Task: estimate the r²SCAN result for La$_2$CuZn$_4$Ga$_3$ (space group P-4m2).
Answer: bare plasma frequency ω$_{pl}$ 4.55 eV, root-mean-square Fermi velocity 6.36 ×10⁵ m/s, ρλ 15.8 ×10⁻¹⁶ Ω m², lowest Drude plasma frequency 4.34 eV, maximum plasma frequency 4.65 eV and electrical resistivity times electron mean free path (ρ·λ) for transport along the best axis 14.2 ×10⁻¹⁶ Ω m²

Task: estimate the r²SCAN result for La$_6$RhIrPt$_2$ (space group R3).
Answer: bare plasma frequency ω$_{pl}$ 2.10 eV, root-mean-square Fermi velocity 2.69 ×10⁵ m/s, ρλ 33.1 ×10⁻¹⁶ Ω m², lowest Drude plasma frequency 2.05 eV, maximum plasma frequency 2.17 eV and electrical resistivity times electron mean free path (ρ·λ) for transport along the best axis 32.3 ×10⁻¹⁶ Ω m²

Task: estimate the r²SCAN result for Rh6CuGa5 (space group Cmmm).
Answer: bare plasma frequency ω$_{pl}$ 4.36 eV, root-mean-square Fermi velocity 6.12 ×10⁵ m/s, ρλ 18.9 ×10⁻¹⁶ Ω m², lowest Drude plasma frequency 4.18 eV, maximum plasma frequency 4.45 eV and electrical resistivity times electron mean free path (ρ·λ) for transport along the best axis 18.1 ×10⁻¹⁶ Ω m²

Task: estimate the r²SCAN result for ScMg$_2$Rh (space group P4mm).
Answer: bare plasma frequency ω$_{pl}$ 4.24 eV, root-mean-square Fermi velocity 5.44 ×10⁵ m/s, ρλ 15.9 ×10⁻¹⁶ Ω m², lowest Drude plasma frequency 3.77 eV, maximum plasma frequency 5.05 eV and electrical resistivity times electron mean free path (ρ·λ) for transport along the best axis 11.5 ×10⁻¹⁶ Ω m²

Task: estimate the r²SCAN result for HfTi$_3$Bi$_2$As$_2$ (space group P3m1).
Answer: bare plasma frequency ω$_{pl}$ 2.05 eV, root-mean-square Fermi velocity 3.01 ×10⁵ m/s, ρλ 38.7 ×10⁻¹⁶ Ω m², lowest Drude plasma frequency 1.85 eV, maximum plasma frequency 2.14 eV and electrical resistivity times electron mean free path (ρ·λ) for transport along the best axis 34.7 ×10⁻¹⁶ Ω m²

Q: What does r²SCAN give for Y$_3$MgPt$_8$ (space group R3m)?
A: The bare plasma frequency ω$_{pl}$ is 3.31 eV, the root-mean-square Fermi velocity is 4.26 ×10⁵ m/s, the ρλ is 19.9 ×10⁻¹⁶ Ω m², the lowest Drude plasma frequency is 3.29 eV, the maximum plasma frequency is 3.36 eV and the electrical resistivity times electron mean free path (ρ·λ) for transport along the best axis is 19.5 ×10⁻¹⁶ Ω m².

Task: estimate the r²SCAN result for V2S3 (space group P-1).
Answer: bare plasma frequency ω$_{pl}$ 0.60 eV, root-mean-square Fermi velocity 1.20 ×10⁵ m/s, ρλ 190 ×10⁻¹⁶ Ω m², lowest Drude plasma frequency 0.35 eV, maximum plasma frequency 0.85 eV and electrical resistivity times electron mean free path (ρ·λ) for transport along the best axis 101 ×10⁻¹⁶ Ω m²

Q: What does r²SCAN give for Y$_3$IrAl$_3$GeSi (space group P-6)?
A: The bare plasma frequency ω$_{pl}$ is 2.81 eV, the root-mean-square Fermi velocity is 4.95 ×10⁵ m/s, the ρλ is 31.9 ×10⁻¹⁶ Ω m², the lowest Drude plasma frequency is 2.60 eV, the maximum plasma frequency is 3.19 eV and the electrical resistivity times electron mean free path (ρ·λ) for transport along the best axis is 22.2 ×10⁻¹⁶ Ω m².

Q: What does r²SCAN give for Mn$_2$RhSi (space group F-43m)?
A: The bare plasma frequency ω$_{pl}$ is 3.15 eV, the root-mean-square Fermi velocity is 2.55 ×10⁵ m/s and the ρλ is 13.6 ×10⁻¹⁶ Ω m².

Task: estimate the r²SCAN result for La$_2$YScS$_4$ (space group P2/m).
Answer: bare plasma frequency ω$_{pl}$ 5.05 eV, root-mean-square Fermi velocity 6.90 ×10⁵ m/s, ρλ 14.0 ×10⁻¹⁶ Ω m², lowest Drude plasma frequency 4.93 eV, maximum plasma frequency 5.24 eV and electrical resistivity times electron mean free path (ρ·λ) for transport along the best axis 12.9 ×10⁻¹⁶ Ω m²

Q: What does r2SCAN+U give for Sr$_4$YTi$_5$O$_{15}$ (space group C2/m)?
A: The bare plasma frequency ω$_{pl}$ is 2.02 eV, the root-mean-square Fermi velocity is 3.44 ×10⁵ m/s, the ρλ is 43.8 ×10⁻¹⁶ Ω m², the lowest Drude plasma frequency is 1.89 eV, the maximum plasma frequency is 2.10 eV and the electrical resistivity times electron mean free path (ρ·λ) for transport along the best axis is 40.6 ×10⁻¹⁶ Ω m².

Q: What does r²SCAN give for Ca$_2$Ag$_4$In$_5$ (space group Immm)?
A: The bare plasma frequency ω$_{pl}$ is 4.80 eV, the root-mean-square Fermi velocity is 7.57 ×10⁵ m/s, the ρλ is 17.6 ×10⁻¹⁶ Ω m², the lowest Drude plasma frequency is 4.48 eV, the maximum plasma frequency is 5.22 eV and the electrical resistivity times electron mean free path (ρ·λ) for transport along the best axis is 16.3 ×10⁻¹⁶ Ω m².

Task: estimate the r²SCAN result for SrAm$_3$V$_4$O$_{16}$ (space group P-4m2).
Answer: bare plasma frequency ω$_{pl}$ 0.51 eV, root-mean-square Fermi velocity 0.55 ×10⁵ m/s, ρλ 114 ×10⁻¹⁶ Ω m², lowest Drude plasma frequency 0.34 eV, maximum plasma frequency 0.57 eV and electrical resistivity times electron mean free path (ρ·λ) for transport along the best axis 95.3 ×10⁻¹⁶ Ω m²

Q: What does r²SCAN give for SrAu3Zn (space group I4mm)?
A: The bare plasma frequency ω$_{pl}$ is 5.43 eV, the root-mean-square Fermi velocity is 8.25 ×10⁵ m/s, the ρλ is 14.5 ×10⁻¹⁶ Ω m², the lowest Drude plasma frequency is 4.21 eV, the maximum plasma frequency is 5.95 eV and the electrical resistivity times electron mean free path (ρ·λ) for transport along the best axis is 12.6 ×10⁻¹⁶ Ω m².

Q: What does r²SCAN give for BaGa$_3$Sn (space group I4mm)?
A: The bare plasma frequency ω$_{pl}$ is 4.78 eV, the root-mean-square Fermi velocity is 9.72 ×10⁵ m/s, the ρλ is 23.0 ×10⁻¹⁶ Ω m², the lowest Drude plasma frequency is 1.92 eV, the maximum plasma frequency is 5.70 eV and the electrical resistivity times electron mean free path (ρ·λ) for transport along the best axis is 16.7 ×10⁻¹⁶ Ω m².

Task: estimate the r²SCAN result for Cu5InSi (space group P4/mmm).
Answer: bare plasma frequency ω$_{pl}$ 7.76 eV, root-mean-square Fermi velocity 10.1 ×10⁵ m/s, ρλ 8.50 ×10⁻¹⁶ Ω m², lowest Drude plasma frequency 7.09 eV, maximum plasma frequency 8.07 eV and electrical resistivity times electron mean free path (ρ·λ) for transport along the best axis 7.84 ×10⁻¹⁶ Ω m²

Q: What does r²SCAN give for TiZn (space group Pmma)?
A: The bare plasma frequency ω$_{pl}$ is 3.39 eV, the root-mean-square Fermi velocity is 3.47 ×10⁵ m/s, the ρλ is 15.6 ×10⁻¹⁶ Ω m², the lowest Drude plasma frequency is 2.80 eV, the maximum plasma frequency is 3.96 eV and the electrical resistivity times electron mean free path (ρ·λ) for transport along the best axis is 11.8 ×10⁻¹⁶ Ω m².

Task: estimate the r²SCAN result for CoRu$_4$Al$_5$ (space group P4/mmm).
Answer: bare plasma frequency ω$_{pl}$ 5.67 eV, root-mean-square Fermi velocity 4.79 ×10⁵ m/s, ρλ 8.52 ×10⁻¹⁶ Ω m², lowest Drude plasma frequency 4.53 eV, maximum plasma frequency 6.16 eV and electrical resistivity times electron mean free path (ρ·λ) for transport along the best axis 7.19 ×10⁻¹⁶ Ω m²

Q: What does r²SCAN give for Hf6Rh7Al16 (space group Fm-3m)?
A: The bare plasma frequency ω$_{pl}$ is 2.48 eV, the root-mean-square Fermi velocity is 2.64 ×10⁵ m/s and the ρλ is 22.6 ×10⁻¹⁶ Ω m².

Q: What does r²SCAN give for Sr3Ni4Sn4 (space group I-43m)?
A: The bare plasma frequency ω$_{pl}$ is 2.44 eV, the root-mean-square Fermi velocity is 4.78 ×10⁵ m/s, the ρλ is 40.6 ×10⁻¹⁶ Ω m² and the transport spin polarization P$_t$ is 100 %.

Q: What does r²SCAN give for AgZn$_{15}$ (space group P-6m2)?
A: The bare plasma frequency ω$_{pl}$ is 7.17 eV, the root-mean-square Fermi velocity is 12.5 ×10⁵ m/s, the ρλ is 12.8 ×10⁻¹⁶ Ω m², the lowest Drude plasma frequency is 6.89 eV, the maximum plasma frequency is 7.70 eV and the electrical resistivity times electron mean free path (ρ·λ) for transport along the best axis is 11.1 ×10⁻¹⁶ Ω m².

Task: estimate the r²SCAN result for TaCo$_3$B$_2$ (space group Imma).
Answer: bare plasma frequency ω$_{pl}$ 2.91 eV, root-mean-square Fermi velocity 2.53 ×10⁵ m/s, ρλ 16.2 ×10⁻¹⁶ Ω m², lowest Drude plasma frequency 1.80 eV, maximum plasma frequency 4.10 eV and electrical resistivity times electron mean free path (ρ·λ) for transport along the best axis 8.83 ×10⁻¹⁶ Ω m²

Q: What does r²SCAN give for ScO (space group R-3m)?
A: The bare plasma frequency ω$_{pl}$ is 1.73 eV, the root-mean-square Fermi velocity is 3.16 ×10⁵ m/s, the ρλ is 56.8 ×10⁻¹⁶ Ω m², the lowest Drude plasma frequency is 0.70 eV, the maximum plasma frequency is 2.06 eV and the electrical resistivity times electron mean free path (ρ·λ) for transport along the best axis is 41.0 ×10⁻¹⁶ Ω m².

Q: What does r²SCAN give for AgIn$_3$ (space group Pm-3m)?
A: The bare plasma frequency ω$_{pl}$ is 6.71 eV, the root-mean-square Fermi velocity is 11.1 ×10⁵ m/s and the ρλ is 12.8 ×10⁻¹⁶ Ω m².